| Crystal | Case | Method | Remark | Result |
|---|---|---|---|---|
| zinc blende ZnO with Ge on 4.17% of the cation sites and compensating vacancies on 4.17% of the cation sites | stress-free, one quasi-random Zn44Ge2O48 cell | DFT-PBEsol | not checked against measurements | a-axis lattice parameter 4.547 Å |
| gaseous tetramethylsilane (SiMe4) | C atom (bonded to 3 H and Si; one of 4 alike), isolated molecule | all-electron r²SCAN ΔSCF on r²SCAN+rVV10 geometries | - | XPS chemical shift of C 1s vs. C bonded to 4 H in CH₄(g) -1.11 eV |
| the aqueous cleavage of the Si-O bond of SiF3-OAl(OH)3⁻ (a cluster model of a silicate of Al) by water (helped by H3PO4) | 3 further explicit waters, etchant at 1 mol/L, an alternative to the lowest path found, associative path | LC-ωPBE-D3(BJ)/SMD//B3LYP-D4 | this method missed its lab check; the metal has fewer neighbors than in many solids, so may react far more easily than its film; the metal may hold too few waters; forms with a further bridge, which can be much lower, were left out | activation free energy at 25 °C (largest rise from the reactants or any earlier minimum) 47.1 kJ/mol |
| Ge(100)-(2×1), with one SH and one H on each dimer, and every SH on the same side of the row | Cl atom (in Cl3Ti; bonded to Ti; accepting an H bond from S; one of 3 alike) of the adsorbed product of the step S-H* + TiCl4 → S-TiCl3* + HCl, coverage 0.78 per nm² | r²SCAN on r²SCAN+rVV10 geometries | the product may have lower forms | ground-state partial charge on Cl from Bader analysis -0.56 e; max–min spread in initial-state Cl 2p3/2 chemical shifts among like atoms 0.08 eV |